Compound	Space group	System	Functional	Remark	ΔE_f [eV]
SnSiO3	R-3, rhombohedral	neutral lithium interstitial (Li_i), 30-atom supercell, referenced to the pure elements	OFR2	doubtful: it includes the strain energy of another functional's geometry	0.42